Calculated properties

Within HSE, the carbon–scandium complex (C_{Si}–Sc_{Si}) in 4H-CSi (P6₃mc, No. 186) (4H polytype, charge 0, spin 1/2, on the hexagonal site of Si and the quasi-cubic site of Si, about Cs symmetry, nucleus: Si with 4 C at 1.87 to 1.89 Å, 1.87 Å from the atom with the most spin) (remark: the isotropic part lacks core polarization) is found to have an isotropic hyperfine interaction with the ²⁹Si nucleus of 29.8 MHz and an anisotropic ²⁹Si hyperfine constant b (A∥ = a + 2b) of 0.66 MHz.

Au on Si's site next to Ge on Si's site in diamond cubic Si (Fd-3m) (charge 0, spin 3/2, about C3v symmetry, nucleus: Si with 3 Si at 2.35 Å and 1 Ge at 2.38 Å, 3.96 Å from the atom with the most spin, mean of 3 alike) was studied in r²SCAN on HSE06 geometries (remark: the ground state is unsure; the isotropic part lacks core polarization), where its isotropic hyperfine interaction with the ²⁹Si nucleus equals -4.88 MHz and its anisotropic ²⁹Si hyperfine constant b (A∥ = a + 2b) equals -1.49 MHz.